DFT results

Formula & Space group & Case & Theory & Remark & Result \\
\hline
α-cristobalite SiO$_2$(101) surface with a single-silanol density of 4.9 nm⁻² & - & reaction O-Sb(NMe2)2* + H2O + H2O → O-Sb(NMe2)(OH)* + HNMe2 + H2O (co-reactant's ligand exchange; following O-H* + Sb(NMe2)3 → O-Sb(NMe2)2* + HNMe2; the grafted Sb is bonded to one O of the surface), 1.63 nm² surface cell & rev-vdW-DF2//r²SCAN+rVV10 & r2SCAN+rVV10 missed its lab check on barriers & activation barrier (from the adsorbed state) 0.40 eV; transition-state energy (relative to the separated reactants) -0.70 eV; reverse barrier (from the adsorbed products) 0.37 eV; overall barrier (largest rise from any state to a later one, desorption included) 0.93 eV \\
the reaction Si3H8* → SiH3SiHSiH3* + H* on Si-terminated NiSi2(111) precovered with 15.6 Ni per nm² & - & 1.15 nm² cell & harmonic transition-state theory on r²SCAN+rVV10//rev-vdW-DF2 & the same calculation in rev-vdW-DF2 missed its lab check on clean surfaces' barriers; an adsorbate has partly split; it may split as it lands; the barrier may be far too high, as the path may not begin at the reactant's lowest pose & log10 of the forward rate constant in s⁻¹ (200 °C) 7.3; log10 of the forward rate constant in s⁻¹ (300 °C) 8.4; log10 of the forward rate constant in s⁻¹ (400 °C) 9.2 \\
initially clean Cu(111) with 13.7 Br atoms added per nm² & - & recoil ejection of CuBr from the surface, CuBr incl. shared ligands, outward surface-normal kick, 3 Cu-Br, 1 Br-Cu surface bonds, Cu 1.39 Å below the top atom, 0.66 nm² cell, 0 K & r2SCAN & this method missed its lab check on differences between elements' cohesive energies & frozen-atom removal energy (to take neutral CuBr far away with every atom frozen) 3.75 eV \\
InGaZnO$_4$ (amorphous) & - & In atom (with a share of the trapped electrons; neighbours O at 2.07, 2.22 and 2.28 Å; nearest metal Zn at 3.05 Å; 2.08 Å from the defect) at an O vacancy holding one H (charge -1; as H on metal; the missing O was bonded to 3 In and 1 Zn; nearest metals In at 2.1 Å, In at 2.1 Å, In at 2.4 Å, Zn at 2.4 Å and Zn at 3.0 Å) & LAK ΔSCF on r²SCAN geometries & not checked against measurements; a learned potential made the glass; it may ionize in a larger cell; metals trap two of the electrons, and in HSE06 such forms are almost never as stable as charge +1; without the cell's charged background, about 0.2 eV higher per unit of positive charge & core-level In 3d binding-energy shift (relative to its element's mean in the defect-free film) -1.22 eV \\
cuprite (Cu$_2$O) & - & Zn$_{\mathrm{Cu}}$, N↑ − N↓ equivalent to 0 μB at q = +1 and 1 μB at q = 0 & HSE06 & such values missed their lab check & emission width at 0 K (hole capture at charge 0) 0.16 eV \\
the gas-phase protolysis Al(C2H5)2F + HF → Al(C2H5)F2 + C2H6 & - & - & ωB97M-V//ωB97X-D3(BJ) & this method missed its lab check on activation energies & activation enthalpy at 298 K (from separated reactants, singlet path) -26.5 kJ/mol \\
amorphous oxide with a metal composition of In:Ga:Zn = 1:2:1 & - & Ga atom (bonded to 4 O; 3.97 Å from the defect) at an O vacancy holding one H (charge +1; as H on metal; the missing O was bonded to 1 In and 2 Ga; nearest metals Ga at 1.9 Å, In at 2.1 Å, Ga at 2.4 Å, Zn at 2.8 Å and In at 3.6 Å) & LAK on r²SCAN geometries & such values missed their lab check; a learned potential made the glass & quadrupole coupling C_Q of ⁷¹Ga -17.3 MHz \\
single Li adatom on free-standing pristine monolayer 1H-WSe$_2$ under 2% biaxial tensile strain & - & - & rev-vdW-DF2 on r²SCAN+rVV10 geometries & the same calculation in r2SCAN+rVV10 missed its lab check & binding energy (at its deepest site, against the free atom, positive if bound) 1.32 eV; energy relative to the free atom (at the transition state for passing through) 1.47 eV \\
SiH$_3$Cl(ads) → SiH$_2$Cl(ads) + H(ads) on TaSi$_2$(10$\bar{1}$2) (Si termination, F precoverage 15.7 nm⁻²) & - & surface cell area 1.53 nm² & rev-vdW-DF2 & this method missed its lab check on clean surfaces' barriers; the surface itself rearranges; the layer rearranges into a lower form than its reference; an adsorbed state may be short-lived; it may split as it lands; the layer has a lower arrangement that the search missed; counts from the reactant's rearranged layer; the top may be too high, as its layer is in a higher form than the reactant's; the search may have missed a lower arrangement of the layer; may include a further rebuilding of the surface; the saddle is mainly another motion than the bond's breaking & activation barrier from the adsorbed reactant 1.18 eV \\
atomic Cl adsorbed on Ni/Si-terminated NiSi(111) precovered with 1.9 Me-amd per nm² & - & 1.54 nm² cell, Me-amd: N,N'-dimethylacetamidinate & RPBE//rev-vdW-DF2 & the same calculation in rev-vdW-DF2 missed its lab check on clean surfaces; the layer rearranges into a higher form than its reference, and a lower one may exist; the search may have missed a lower arrangement of the layer; the clean surface's cell may differ in width & change in adsorption energy from the clean surface (positive if weaker) -0.36 eV \\
intermediate formed when HO$_2$⁻ oxidizes the Si-Ge bond of the SiGe model cluster SiH$_2$(GeH$_3$)-GeH$_3$ in water & - & no further explicit waters, etchant at 1 mol/L, multistep oxidation; at this point: adduct & ωB97M-V/SMD//B3LYP-D4 & - & Si-Ge Wiberg bond order (bond to the leaving group) 0.90; intrinsic atomic orbital charge on the central Si 0.63 e; intrinsic atomic orbital charge on the leaving Ge 0.15 e; Si-O Wiberg bond order (new bond) 0.44 \\
polar orthorhombic (Pca21) ZrO2 with Al on 6.25% of the cation sites and H on 3.12% of the anion sites & - & stress-free, one quasi-random Zr30Al2O62H2 cell, uniform polarization reversal through the tetragonal structure & r²SCAN+rVV10 & this method missed its lab check; real films switch at far lower fields & intrinsic coercive field from the path's steepest slope (forward) 9.1 MV/cm; intrinsic coercive field from the path's steepest slope (backward) 5.5 MV/cm \\
hydroxylated α-Al2O3(1-102), with 4.1 terminal OH and 4.1 bridging OH per nm² & - & ordered monolayer of the silanetriol C8H20O3Si (O-H* + R-Si(OH)3 → O-Si(OH)2R* + H2O, R = octyl), 4.11 molecules per nm², 1 per cell & rev-vdW-DF2 & the silanes aren't cross-linked; protons moved, so the layer isn't quite the equation's product & number of gauche bonds in the tails 0 per cell; mean number of bonds to the surface 2 per molecule; bond length from the molecule's Si to the surface's O 1.63 Å; bond length from the molecule's O to the surface's Al 1.79 Å \\
GaAs(110) surface without adsorbates & - & reaction H2S(g) → SH* + H* (dissociative adsorption; SH goes to the Ga atom and H to the As atom) at two top atoms that face each other across a trough (bare Ga and bare As), 1.35 nm² surface cell & r²SCAN+rVV10 & - & length of the new S-Ga bond in the product 2.27 Å; length of the new H-As bond in the product 1.51 Å \\
gas-phase ligand exchange YCp3 + AlCl3 → YCp2Cl + AlCpCl2 & - & - & ωB97X-D3(BJ) & - & reaction entropy at 298 K and 1 bar 59.2 J/(mol K); zero-point contribution to the reaction enthalpy -1.2 kJ/mol \\
reaction Ti(N(CH3)2)2Cl2* + Si* → Ti(N(CH3)2)2Cl* + SiCl* on Si-terminated C49-TiSi2(021) (axes a < c < b) & - & - & optB88-vdW//rev-vdW-DF2 & this method puts whole depositions too far uphill & reaction energy (each species adsorbed separately) -0.14 eV \\
Si2 Zr1 & Cmcm & freestanding [001]-oriented nanowire, 0.42 nm in diameter,, modeled as a periodic ZrSi$_2$ cell of 3 atoms & r2SCAN & magnetic here, unlike the bulk, perhaps spuriously; another spin state competes & density of states at the Fermi level 0.589 states/(eV atom) \\
amorphous Ga-Zn mixed oxide with a molar Ga-to-Zn ratio of 1:5 & - & O atom (bonded to 4 Zn; 3.54 Å from the defect) at an O vacancy (charge +2; the missing O was bonded to 1 Ga and 2 Zn; nearest metals Zn at 2.2 Å, Zn at 2.3 Å, Ga at 2.7 Å, Ga at 3.1 Å and Zn at 3.3 Å) & LAK on r²SCAN geometries & such values missed their lab check; a learned potential made the glass; includes a lasting rearrangement of the glass & quadrupole coupling C_Q of ¹⁷O 2.51 MHz \\
OCCH$_2$CO adsorbed on the Ir (100) facet & - & - & rev-vdW-DF2 & - & shortest bond from adsorbate O to surface Ir 2.16 Å; shortest bond from adsorbate C to surface Ir 1.98 Å; O-C bond length within the adsorbate 1.26 Å; C-C bond length within the adsorbate 1.52 Å; C-H bond length within the adsorbate 1.10 Å \\
Al3Hf & I4/mmm & free-standing 0.23 nm thick (112) film, D022 structure, 1 atomic layer, 300 K, current along [1-10] & PBEsol + non-self-consistent spin-orbit coupling on rescaled r²SCAN geometries & not checked against measurements; the relaxation wasn't fully converged; functionals differ widely on its moments; run without spin, though it may be magnetic & ballistic conductance per width (Fermi level shifted by -0.2 eV) 1.59 G₀/nm; ballistic conductance per width (Fermi level shifted by -0.1 eV) 1.39 G₀/nm; ballistic conductance per width (Fermi level shifted by +0.1 eV) 1.37 G₀/nm; ballistic conductance per width (Fermi level shifted by +0.2 eV) 1.19 G₀/nm \\
Ru(CH3C(CH2)CH3)Cl3 adsorbed on Al/Ru-terminated RuAl(110) & - & - & rev-vdW-DF2 & - & C-H bond length within the adsorbate 1.16 Å; longest C-C bond length within the adsorbate 1.52 Å; longest Ru-Cl bond length within the adsorbate 2.40 Å \\
H interstitial defect near the HfO$_2$–GaN(0001) interface & - & 4.6 Å into amorphous HfO$_2$ from interface 2, N face (000$\bar{1}$) of GaN against HfO$_2$, bonded to 1 O at charge +1 and to 3 Hf at charge -1 & HISS & one site in one model; one charge is only metastable; the H stays a proton, with its electrons on the stack's own atoms; not converged with the cell's size; the same calculation in HSE06 missed its lab check & transition level above valence band of GaN (+1/0) 4.17 eV \\
Nb1 Si2 & P6$_2$22 & K$_{\mathrm{Nb}}$, chemical potentials bounded by the elemental phases or spontaneous vacancy formation, competing compounds not considered & r2SCAN & not checked against measurements & solution energy (Nb-rich, K from bulk K) 7.41 eV; solution energy (Si-rich, K from bulk K) 5.81 eV \\
H-covered Ge(111) with one adatom bound to each topmost Ge & - & etch step (*Ge)SiI3 + H(g) → *Ge• + SiHI3(g) (H• breaking the last Si-Ge back bond, from the Si side), 1.25 nm² surface cell & HSE06-D3(BJ)//r²SCAN+rVV10 with a ωB97M-V cluster correction & not checked against measurements & adsorption energy before reaction (negative if bound) 0.04 eV; reaction energy (from the separated reactants to the separated products) -0.67 eV; reaction energy (from the separated reactants to the adsorbed products, before desorption) -1.28 eV; desorption energy of the gaseous product 0.61 eV \\
bond scission in MoO$_2$* yielding MoO* + O* on Si-terminated Mo$_3$Si(110) after adsorption of an additional 14.8 Si atoms nm⁻² & - & surface cell area 1.35 nm² & harmonic transition-state theory on r²SCAN+rVV10//rev-vdW-DF2 & the same calculation in rev-vdW-DF2 missed its lab check on clean surfaces' barriers; the surface itself rearranges; an adsorbed state may be short-lived; the layer has a lower arrangement that the search missed; the saddle has no imaginary mode on a rigid slab; a lower path, on which other bonds change too, may exist; the barrier may be too low, as DFT didn't follow the whole path & log10 of the backward rate constant in s⁻¹ (300 °C, per site at unit coverages) -1.4 \\
aluminum adatom defect on an unsupported buckled honeycomb arsenic monolayer & - & - & dielectric-dependent range-separated hybrid r²SCAN & - & highest stable charge 1 e; lowest stable charge -1 e \\
the gas-phase ligand exchange SiH(CH3)2(N(CH3)2) + BH3 → SiH2(CH3)(N(CH3)2) + BH2CH3 & - & - & transition-state theory with Eckart tunneling on ωB97M-V//ωB97X-D3(BJ) & not checked against measurements; the pair may be trapped as a complex & log10 of the reaction probability per collision (100 °C, high-pressure limit) -10.4; log10 of the reaction probability per collision (200 °C, high-pressure limit) -9.3; log10 of the reaction probability per collision (300 °C, high-pressure limit) -8.6; log10 of the reaction probability per collision (400 °C, high-pressure limit) -8.1 \\
In_6/β-Si$_3$N$_4$(10$\bar{1}$0) with surface NH$_2$ and NH densities of 4.5 and 4.5 nm⁻², respectively & - & prior to any reaction with the substrate & rev-vdW-DF2 & the same calculation in r2SCAN+rVV10 missed its lab check; the flat form may be barely stable, or a saddle; the flat form isn't level & energy of the heaped or upright form less the flat-lying form -1.03 eV \\
C1 N4 Si2 & Aea2 & Re$_{\mathrm{Si}}$ & HSE06 & - & distance from the Re atom to its nearest neighbour, N (charge -1) 1.91 Å; displacement of the Re atom from the lattice site (charge -1) 0.43 Å; distance from the Re atom to its nearest neighbour, N (charge -3) 1.65 Å; displacement of the Re atom from the lattice site (charge -3) 1.35 Å \\
A-La$_2$O$_3$ & - & C$_{\mathrm{La}}$, net spin moment: 0 μB for charge -1, 1 μB for charge -2, metastable defect configuration for charge -1 & HSE06 & it has rearranged away from the named sites; one charge is never the lowest (negative U); the same atoms are lower as another defect; the host also self-traps holes; such values missed their lab check & emission width at 0 K (hole capture at charge -2) 0.53 eV \\
amorphous In-Ga-Zn oxide (In:Ga:Zn = 1:1:4) & - & Zn atom (bonded to 4 O and 1 H; to 5 O without the defect; 1.90 Å from the defect) at an O vacancy holding one H (charge +1; as H on metal; the missing O was bonded to 2 In and 2 Zn; nearest metals In at 1.9 Å, Zn at 2.0 Å, Zn at 2.2 Å, In at 3.0 Å and Ga at 3.0 Å) & r2SCAN & such values missed their lab check; a learned potential made the glass & quadrupole coupling C_Q of ⁶⁷Zn 6.4 MHz; field-gradient asymmetry η 0.70 \\
the reaction Al(N(CH3)3)* → Al* + N(CH3)3* on Al/Cu-terminated η2-CuAl(001) (axes b < c < a) & - & - & optB88-vdW//rev-vdW-DF2 & the same calculation in rev-vdW-DF2 missed its lab check & activation barrier from the adsorbed reactant 0.71 eV \\